DFT results

GdSc3S6 (space group P2_1/m) was studied in a learned potential, on slabs that it relaxed and DFT didn't, where its area-weighted surface energy of the Wulff shape (MLIP-relaxed slabs, no DFT relaxation) equals 0.90 J/m², its area fraction of the dominant facet family in the Wulff shape (MLIP-relaxed slabs, no DFT relaxation) equals 20 %, its equilibrium crystal shape (ECS) flatness (slabs relaxed by ML potential, not DFT) equals 1.1, its elongation of the Wulff construction from slabs optimized with a machine learning interatomic potential but not with DFT equals 1.1 and its ECS sphericity from MLFF-relaxed slabs without DFT relaxation equals 0.92. NaLi11Cu6Sn5Ge (space group P3m1) was studied in a learned potential, on slabs that it relaxed and DFT didn't, where its area-weighted surface energy of the Wulff shape (MLIP-relaxed slabs, no DFT relaxation) equals 0.69 J/m², its area fraction of the dominant facet family in the Wulff shape (MLIP-relaxed slabs, no DFT relaxation) equals 48 %, its equilibrium crystal shape (ECS) flatness (slabs relaxed by ML potential, not DFT) equals 1.56, its elongation of the Wulff construction from slabs optimized with a machine learning interatomic potential but not with DFT equals 1 and its ECS sphericity from MLFF-relaxed slabs without DFT relaxation equals 0.84. Within a learned potential, on slabs that it relaxed and DFT didn't, Fe3Ni6H8 (space group C2/m) is found to have an area-weighted surface energy of the Wulff shape (MLIP-relaxed slabs, no DFT relaxation) of 0.74 J/m², an area fraction of the dominant facet family in the Wulff shape (MLIP-relaxed slabs, no DFT relaxation) of 57 %, an equilibrium crystal shape (ECS) flatness (slabs relaxed by ML potential, not DFT) of 1.04, an elongation of the Wulff construction from slabs optimized with a machine learning interatomic potential but not with DFT of 1.22 and an ECS sphericity from MLFF-relaxed slabs without DFT relaxation of 0.85. CsZr9Bi6N6 (space group P31m) was studied in a learned potential, on slabs that it relaxed and DFT didn't, where its area-weighted surface energy of the Wulff shape (MLIP-relaxed slabs, no DFT relaxation) equals 0.52 J/m², its area fraction of the dominant facet family in the Wulff shape (MLIP-relaxed slabs, no DFT relaxation) equals 57 %, its equilibrium crystal shape (ECS) flatness (slabs relaxed by ML potential, not DFT) equals 3.08, its elongation of the Wulff construction from slabs optimized with a machine learning interatomic potential but not with DFT equals 1 and its ECS sphericity from MLFF-relaxed slabs without DFT relaxation equals 0.74. Within a learned potential, on slabs that it relaxed and DFT didn't, Ir3AsP (space group I4/mmm) is found to have an area-weighted surface energy of the Wulff shape (MLIP-relaxed slabs, no DFT relaxation) of 0.81 J/m², an area fraction of the dominant facet family in the Wulff shape (MLIP-relaxed slabs, no DFT relaxation) of 69 %, an equilibrium crystal shape (ECS) flatness (slabs relaxed by ML potential, not DFT) of 4.75, an elongation of the Wulff construction from slabs optimized with a machine learning interatomic potential but not with DFT of 1 and an ECS sphericity from MLFF-relaxed slabs without DFT relaxation of 0.65. Within a learned potential, on slabs that it relaxed and DFT didn't, Hf4Zr5 (space group P6_3/mmc) is found to have an area-weighted surface energy of the Wulff shape (MLIP-relaxed slabs, no DFT relaxation) of 2.00 J/m², an area fraction of the dominant facet family in the Wulff shape (MLIP-relaxed slabs, no DFT relaxation) of 50 %, an equilibrium crystal shape (ECS) flatness (slabs relaxed by ML potential, not DFT) of 1, an elongation of the Wulff construction from slabs optimized with a machine learning interatomic potential but not with DFT of 1.02 and an ECS sphericity from MLFF-relaxed slabs without DFT relaxation of 0.97. Within a learned potential, on slabs that it relaxed and DFT didn't, Sr3Bi4O9 (space group P3) is found to have an area-weighted surface energy of the Wulff shape (MLIP-relaxed slabs, no DFT relaxation) of 0.38 J/m², an area fraction of the dominant facet family in the Wulff shape (MLIP-relaxed slabs, no DFT relaxation) of 72 %, an equilibrium crystal shape (ECS) flatness (slabs relaxed by ML potential, not DFT) of 1, an elongation of the Wulff construction from slabs optimized with a machine learning interatomic potential but not with DFT of 1.84 and an ECS sphericity from MLFF-relaxed slabs without DFT relaxation of 0.87. Within a learned potential, on slabs that it relaxed and DFT didn't, Ti4C3Bi (space group P63/mmc) is found to have an area-weighted surface energy of the Wulff shape (MLIP-relaxed slabs, no DFT relaxation) of 1.24 J/m², an area fraction of the dominant facet family in the Wulff shape (MLIP-relaxed slabs, no DFT relaxation) of 56 %, an equilibrium crystal shape (ECS) flatness (slabs relaxed by ML potential, not DFT) of 2.61, an elongation of the Wulff construction from slabs optimized with a machine learning interatomic potential but not with DFT of 1 and an ECS sphericity from MLFF-relaxed slabs without DFT relaxation of 0.77. Ir9Si10 (space group P2_1/m) was studied in a learned potential, on slabs that it relaxed and DFT didn't, where its area-weighted surface energy of the Wulff shape (MLIP-relaxed slabs, no DFT relaxation) equals 1.58 J/m², its area fraction of the dominant facet family in the Wulff shape (MLIP-relaxed slabs, no DFT relaxation) equals 48 %, its equilibrium crystal shape (ECS) flatness (slabs relaxed by ML potential, not DFT) equals 1.66, its elongation of the Wulff construction from slabs optimized with a machine learning interatomic potential but not with DFT equals 1.26 and its ECS sphericity from MLFF-relaxed slabs without DFT relaxation equals 0.82. Within a learned potential, on slabs that it relaxed and DFT didn't, Al2(TeO3)3 (space group P6_3/m) (face: (0 0 1)) is found to have an area-weighted surface energy of the Wulff shape (MLIP-relaxed slabs, no DFT relaxation) of 0.43 J/m², an area fraction of the dominant facet family in the Wulff shape (MLIP-relaxed slabs, no DFT relaxation) of 100 %, an equilibrium crystal shape (ECS) flatness (slabs relaxed by ML potential, not DFT) of 1.37, an elongation of the Wulff construction from slabs optimized with a machine learning interatomic potential but not with DFT of 1, an ECS sphericity from MLFF-relaxed slabs without DFT relaxation of 0.85 and a relative area of the {001} form in the equilibrium morphology (slabs optimised with a machine-learning force field, not by DFT) of 0.00 %. Within a learned potential, on slabs that it relaxed and DFT didn't, RbY4TaO9 (space group P2_1/m) is found to have an area-weighted surface energy of the Wulff shape (MLIP-relaxed slabs, no DFT relaxation) of 0.84 J/m², an area fraction of the dominant facet family in the Wulff shape (MLIP-relaxed slabs, no DFT relaxation) of 47 %, an equilibrium crystal shape (ECS) flatness (slabs relaxed by ML potential, not DFT) of 1.48, an elongation of the Wulff construction from slabs optimized with a machine learning interatomic potential but not with DFT of 1.29 and an ECS sphericity from MLFF-relaxed slabs without DFT relaxation of 0.80.